## orthorhombic Gd3NTe3 in No. 62, (001) surface plane
r²SCAN+rVV10 results
surface energy: 0.46 J/m²

## tetragonal Sc4Ti2Cu8Be12Zn3 in No. 139, (001) surface plane
r²SCAN results
surface energy: 1.84 J/m²

## orthorhombic BaNiP in No. 64, (100) surface plane, non-spin-polarized
r²SCAN results
surface energy: 0.57 J/m²

## orthorhombic IrCu2Zn in No. 63, (100) surface plane
r²SCAN results
surface energy: 1.75 J/m²

## chromium germanium carbide MAX phase, (0001) surface plane
r²SCAN results
surface energy: 1.78 J/m²

## cubic LiIrIn2 in No. 225, (111) surface plane
r²SCAN+rVV10 results
surface energy: 1.11 J/m²

## hexagonal La5Co12Al54 in No. 191, (10-11) surface plane, non-spin-polarized
r²SCAN results
surface energy: 1.58 J/m²

## tetragonal LuIr2B2 in No. 139, (103) surface plane
PBEsol results
surface energy: 2.12 J/m²

## Nb4Pb2C3 in P-3m1, (0001) surface
r²SCAN+rVV10 results
surface energy: 0.23 J/m²

## TlSe-type InGaTe2, (310) surface plane
r²SCAN+rVV10 results
surface energy: 0.35 J/m²

## cubic Ba2RhH6 in No. 225, (551) surface plane
r²SCAN results
surface energy: 0.58 J/m²

## AlCrO3 in P63/mmc, (0001) surface
r²SCAN results
remark: may be polar
surface energy: 2.13 J/m²